Calculated properties

Q: What does HSE06 hybrid DFT give for the Zr_i defect in monoclinic ZrO2 [P21/c, No. 14] (spin-polarized, total moment 0 μB at charge state 0 and 1 μB at charge state -1, not the lowest-energy structure but a metastable one at charge state 0) (remark: one vibration describes it poorly; such values missed their lab check)?
A: The Huang–Rhys factor in charge state 0, starting from the geometry of charge state -1 is 32, the effective phonon energy at charge 0, 0/-1 configuration coordinate is 14 meV and the effective phonon energy at charge -1, 0/-1 configuration coordinate is 21 meV.

Q: What does CCSD(T)//ωB97X-D3(BJ) give for the gas-phase reaction e + Sn(O2CH)2 → Sn(O2CH) + O2CH⁺ + 2e with rearrangement of the cation (remark: not checked against measurements)?
A: The minimum energy thermochemically required for the reaction at 0 K is 11.83 eV.

Task: estimate the r2SCAN meta-GGA result for interstitial O in amorphous InGaZnO4 of low density (5.53 g/cm³) (charge -2, as an oxide ion, with O bonded to Zn at 1.90 Å, Ga at 1.92 Å, Zn at 2.03 Å) (remark: a learned potential made the glass).
Answer: largest harmonic vibrational wavenumber with only the defect atoms free to move 596 cm^-1 and Bader partial charge on that oxygen -1.29 e

Task: estimate the HSE06 hybrid DFT result for chlorine incorporated in place of oxygen in an amorphous oxide of In, Ga and Zn in the atomic ratio 1:4:1 (mean over sites, E_F = E_c, versus ½Cl2 and ½O2) (remark: a learned potential made the glass; not checked against measurements).
Answer: E_f (q = +1) 2.35 eV

Q: What does r2SCAN+rVV10 give for a short-circuited RuAl(110)/Hf0.5Zr0.5O2(001)/RuAl(110) capacitor with a ferroelectric Pca2_1 film (8 cation planes thick, ordered alloy, CsCl-type RuAl strained to fit the film, abrupt single-domain model, polarization counted from cubic fluorite, with 1/2 O removed for each outermost cation at its top interface, polarized away from the top interface) (remark: not checked against measurements)?
A: The normal component of the electric field within the film (negative if directed against the polarisation) is 2.0 MV/cm.

Task: estimate the r2SCAN on HSE06 geometries result for the Os_Al defect in α-Al2O3 [R-3c, No. 167] (charge 0, spin 1/2, about C3 symmetry, nucleus: Al with 6 O at 1.85 to 1.97 Å, 2.81 Å from the atom with the most spin, mean of 3 alike) (remark: the isotropic part lacks core polarization).
Answer: ²⁷Al isotropic hyperfine coupling constant 5.28 MHz and ²⁷Al dipolar hyperfine coupling b (A_∥ = a_iso + 2b) 0.69 MHz

Q: What does ωB97M-V/SMD//B3LYP-D4 with 12 explicit outer waters and a learned potential's vibrations give for the aqueous conversion of [Cr(C4H5O6)(H2O)4]²⁺ (octahedral, quartet, ligand bound by 1 alcohol OH and 1 carboxyl O, protonated at alcohol O, carboxyl O and coordinated alcohol O) to [Cr(C4H5O6)(H2O)5]²⁺ (octahedral, quartet, ligand bound by 1 carboxyl O, protonated at alcohol O ×2 and carboxyl O) (balanced by liquid water; ligand, in any protonation state: L-tartrate) (remark: not checked against measurements; unsure by about 10 kJ/mol)?
A: The standard Gibbs energy change at 25 °C is 24.0 kJ mol⁻¹.

Q: What does r2SCAN meta-GGA give for H_O (one H on an O site) in amorphous In-Ga-Sn oxide with In:Ga:Sn = 1:1:1 (Ga–H–In bridge in charge state -1, Ga–H 1.65 Å, H–In 2.09 Å, min. H···O separation 2.62 Å) (remark: a learned potential made the glass; this method's wavenumbers just missed their lab check)?
A: The top harmonic frequency among the H vibrations is 1618 cm^-1 and the net atomic charge of H from Bader analysis is -0.49 e.

Q: What does DFT (PBEsol) give for the band of the Si-C stretch of CH3 bonded to Si (one mode per cell) at the reacting site after the step SiHMe3 → SiMe3* + H* on bare (110)-oriented Mo (simulation cell of 1.1 nm²) (remark: not checked against measurements; the product may have lower forms)?
A: The infrared band strength per cell for out-of-plane polarisation is 3.0 km/mol.

Task: estimate the G0W0@ωB97X-D3(BJ)//ωB97X-D3(BJ) result for gaseous WCl5 (name: tungsten pentachloride) (remark: not checked against measurements).
Answer: binding energy of the occupied level numbered 13 from the HOMO, degenerate sets counted once 24.8 eV, binding energy of the occupied level numbered 14 from the HOMO, degenerate sets counted once 25.6 eV and binding energy of the occupied level numbered 15 from the HOMO, degenerate sets counted once 26.3 eV

Task: estimate the r2SCAN meta-GGA result for Mn_Zr at the (0001) I2 stacking fault in Zr [P63/mmc, No. 194].
Answer: magnetic moment of Mn at the site nearest the fault plane 4.02 μ_B and magnetic moment of the manganese atom at a site remote from the fault plane 4.04 μ_B

Q: What does HSE06 hybrid DFT give for the Re_Zn defect in ordered Mg0.125Zn0.875Se [F-43m, No. 216] (atomically ordered alloy, substitution at the 4b Wyckoff site, 4 neighbouring Se atoms, average site–Se distance 2.47 Å)?
A: The d_min(Re–Se), q = 0 is 2.57 Å and the displacement of Re from the lattice site in charge state 0 is 0.01 Å.